DFT results

HSE06 on r2SCAN geometries run on glassy InGaZnO4, In atom (with a share of the trapped electrons; neighbours O at 2.20, 2.25, 2.26 and 2.35 Å; nearest metal Zn at 2.76 Å; 1.75 Å from the defect) at an O vacancy (charge 0; the missing O was bonded to 1 In, 1 Ga and 1 Zn; nearest metals In at 1.8 Å, Zn at 1.9 Å, Ga at 2.3 Å, In at 2.9 Å and In at 3.5 Å) (remark: such values missed their lab check, which had only other elements; a learned potential made the glass) finished: ¹¹⁵In quadrupolar coupling constant C_Q = -253 MHz, quadrupolar asymmetry parameter ηQ = 0.28